DFT results

Calculations on a neutral missing Ni atom (v(Ni)) in TiNiSi4 in C2/m, no. 12 (36-atom cell) with r2SCAN yield an average outward movement of the atoms coordinating the defect site of -0.070 Å and a maximum displacement of a host atom from its unrelaxed position of 0.323 Å.

With r2SCAN, we obtain for AgRhGeS4 in Imma, no. 74 a unit cell dimension a of 7.206 Å, a unit-cell edge length b of 7.272 Å and a c-axis lattice parameter of 10.05 Å.

Calculations on the (11-20) Sn3Ge4C surface in P3m1, no. 156 (6.1 Å film) with HISS yield a calculated energy band gap of 0.00 eV.

Calculations on a neutral missing Pt atom (v(Pt)) (next to 4 Si, 1 Ti and 3 Zr) in ZrTiPt2Si2 in R3m, no. 160 (24-atom cell, from the pure elements) with r2SCAN yield a formation energy E_f of 2.84 eV.